First-principles data

amorphous-phase Nb2O5, reaction Nb-O + H2O → Nb-OH + H-O of one molecule with one Nb-O bond, for cleavage of one 1.86 Å bond chosen for its low transition- and final-state energies, with attack on Nb bound to 5 O and the leaving O bridging 2 Nb at 110° / r²SCAN+rVV10 (remark: a learned potential made the glass; the attacked bond doesn't fully break) / calculated Eg(Γ) at the transition state: 3.04 eV / calculated supercell band gap at Γ in the product state: 3.05 eV
amorphous-phase Y2O3, reaction Y-O + H2O → Y-OH + H-O of one molecule with one Y-O bond, at one 2.27 Å bond picked for a low product and as typical, with the attacked Y bonded to 7 O, and the leaving O to 4 Y at angles of 93°, 123° and 133° to the bond / PBE0-D3(BJ) on r²SCAN+rVV10 geometries (remark: a learned potential made the glass; the attacked bond doesn't fully break) / calculated Eg(Γ) at the transition state: 5.91 eV / calculated supercell band gap at Γ in the product state: 6.00 eV
organosilicate glass (SiCOH) with two methyl groups to three Si (modelled as Si27C18O45H54), reaction Si-CH3 + NH3 → Si-NH2 + CH4 of one molecule with one Si-CH3 bond, at one 1.83 Å bond picked for a low transition state, with the attacked Si bonded to 3 O and 1 C, and the leaving C to 3 H and 1 Si at angles of 110°, 110° and 112° to the bond / PBE0-D3(BJ) on r²SCAN+rVV10 geometries (remark: the glass is a bond-switching model) / calculated band gap at Γ of the host cell before the molecule is added: 7.97 eV / calculated supercell band gap at Γ with the unreacted molecule nearby: 7.01 eV / calculated Eg(Γ) at the transition state: 5.89 eV / calculated supercell band gap at Γ in the product state: 6.83 eV
compacted amorphous SiO2, reaction Si-O + H2O → Si-OH + H-O of one molecule with one Si-O bond, site selected for a low-lying product state, Si–O distance 1.64 Å, first shell of 4 O for the attacked Si and 2 Si for the leaving O, Si–O–Si = 123° / PBE0-D3(BJ) on r²SCAN+rVV10 geometries (remark: the glass is a bond-switching model) / calculated band gap at Γ of the host cell before the molecule is added: 8.34 eV / calculated supercell band gap at Γ with the unreacted molecule nearby: 7.93 eV / calculated Eg(Γ) at the transition state: 8.03 eV / calculated supercell band gap at Γ in the product state: 8.22 eV
hydrogenated amorphous silicon nitride (SiN:H) with 20% H (modelled as Si44N62H26), reaction Si-H + H2O → Si-OH + H2 of one molecule with one Si-H bond, at one 1.48 Å bond picked as typical, with the attacked Si bonded to H at 1.48, N at 1.73, N at 1.74 and N at 1.81 Å, and the leaving H to 1 Si / PBE0-D3(BJ) on r²SCAN+rVV10 geometries (remark: the glass is a bond-switching model) / calculated band gap at Γ of the host cell before the molecule is added: 6.19 eV / calculated supercell band gap at Γ with the unreacted molecule nearby: 6.18 eV / calculated Eg(Γ) at the transition state: 6.01 eV / calculated supercell band gap at Γ in the product state: 6.18 eV
amorphous Si28B6P4O75 (BPSG, 3 B : 2 P : 14 Si), reaction P-O + NH3 → P-NH2 + H-O of one molecule with one P-O bond, scission of one typical 1.58 Å bond, first shell of attacked P: 4 O, of departing O: 1 B + 1 P, O-centered angle involving this bond 140° / PBE0-D3(BJ) on r²SCAN+rVV10 geometries (remark: the glass is a bond-switching model) / calculated band gap at Γ of the host cell before the molecule is added: 7.81 eV / calculated supercell band gap at Γ with the unreacted molecule nearby: 7.69 eV / calculated Eg(Γ) at the transition state: 6.74 eV / calculated supercell band gap at Γ in the product state: 7.67 eV
amorphous-phase InGaZnO4, reaction In-O + H2O → In-OH + H-O of one molecule with one In-O bond, one In–O bond (2.12 Å, chosen for a low saddle-point energy), In under attack 6-fold coordinated by O, leaving O shared by 1 Zn and 2 In at 116° and 138° to the bond / PBE0-D3(BJ) on r²SCAN+rVV10 geometries (remark: a learned potential made the glass; the attacked bond doesn't fully break) / calculated Eg(Γ) at the transition state: 3.36 eV / calculated supercell band gap at Γ in the product state: 3.27 eV
hydrogenated amorphous silicon carbon nitride (SiCN:H) with 39 at.% H (model composition Si36N22C28H54), reaction Si-C + HBr → Si-Br + H-C of one molecule with one Si-C bond, one bond chosen for a low TS, 1.92 Å long, coordination 2 N + 2 C at the attacked Si and 1 H + 3 Si at the leaving C, angles to the bond at that C 93°, 102°, 146° / PBE0-D3(BJ) on r²SCAN+rVV10 geometries (remark: the glass is a bond-switching model; the highest of 2 saddles) / calculated Eg(Γ) at the transition state: 5.65 eV
hydrogenated amorphous silicon, with 10% H (modelled as H12Si108), reaction Si-Si + H2 → Si-H + H-Si of one molecule with one Si-Si bond, at one 2.43 Å bond picked for a low product, with the attacked Si bonded to 4 Si, and the leaving Si to 4 Si at angles of 62°, 91° and 119° to the bond / PBE0-D3(BJ) on r²SCAN+rVV10 geometries (remark: a learned potential made the glass; the highest of 2 saddles; a higher saddle may lie on the way) / calculated Eg(Γ) at the transition state: 1.91 eV
amorphous-phase La2Si2O7, reaction La-O + HF → La-F + H-O of one molecule with one La-O bond, attack at the La of one LaO7 unit, on a typical 2.51 Å bond whose leaving O is linked to 1 Si and 2 La at 97° and 136° to it / r²SCAN+rVV10 (remark: a learned potential made the glass; the molecule falls apart with no barrier) / calculated supercell band gap at Γ in the product state: 4.92 eV
hydrogenated amorphous silicon carbide (SiC:H) with 42% H (modelled as Si40C44H60), reaction Si-H + H2 → Si-H + H2 of one molecule with one Si-H bond, at one 1.5 Å bond picked for a low product, with the attacked Si bonded to 1 H and 3 C, and the leaving H to 1 Si / PBE0-D3(BJ) on r²SCAN+rVV10 geometries (remark: the glass is a bond-switching model) / calculated band gap at Γ of the host cell before the molecule is added: 4.32 eV / calculated supercell band gap at Γ with the unreacted molecule nearby: 4.33 eV / calculated Eg(Γ) at the transition state: 4.33 eV / calculated supercell band gap at Γ in the product state: 4.32 eV
amorphous-phase Al2O3, reaction Al-O + HF → Al-F + H-O of one molecule with one Al-O bond, representative scissile bond of 1.74 Å, attacked Al center 4-fold coordinated by O, departing O 3-fold by Al, angled 114° and 116° from that bond / PBE0-D3(BJ) on r²SCAN+rVV10 geometries (remark: a learned potential made the glass) / calculated band gap at Γ of the host cell before the molecule is added: 6.40 eV